DFT results

Y4ZnSe3 in I4/mmm, no. 139, Cl replacing Se (site 1 of 2), 1-in-12 replacement by GAM => density of states within about 0.4 eV of the Fermi level 0.486 states/eV per atom
Mg2Zn4Se2S3Te in Cm, no. 8 by DFT-r2SCAN => mean distance from Se to its 4 nearest neighbours 2.494 Å, mean distance from S to its 4 nearest neighbours 2.409 Å
CaLa3Pt2 in Pmc2_1, no. 26, neutral vacancy on the La sublattice (site 1 of 3), 24-site supercell, all Δμ = 0 relative to the elemental phases by DFT-r2SCAN => defect formation energy 1.51 eV
Mg2ZnO3 in Cmmm, no. 65, Au replacing Mg (site 1 of 3), 1-in-16 replacement by optB86b-vdW => net spin moment of the cell 1 μB, largest spin moment on one atom 0.492 μB
Y5BSe4 in I4/m, no. 87, neutral vacancy on the Y sublattice (next to 2 B and 4 Se), cell size N_atoms = 40 by DFT-r2SCAN => density of states within about 0.4 eV of the Fermi level 0.282 states/eV per atom
Zr3AlC2 MAX phase in P63/mmc, Mo substituting for Al, 1 in 6 by DFT-PBEsol => substitution energy 2.15 eV
SrCaCuGe2Si in Fmmm, no. 69, neutral Ca-on-Sr antisite defect, cell size N_atoms = 24 by r2SCAN+D3(BJ) => density of states within about 0.4 eV of the Fermi level 0.208 states/eV per atom
CsHg2GaSe4 in I222, (001) surface, 4.6 Å film by DFT-r2SCAN => electron affinity 3.09 eV